First-principles data

Within rev-vdW-DF2, Zn–Cl bond cleavage in adsorbed ZnCl on Cu(111), leaving Zn* and Cl* is found to have a Zn-Cl separation at the saddle point for the dissociating bond of 2.55 Å, a magnitude of the imaginary frequency at the transition state in the rigid-slab approximation of 39 cm-1, a net adsorbate charge at the transition state from Bader analysis of -0.21 e and a zero-point energy correction to the forward activation energy of -0.01 eV.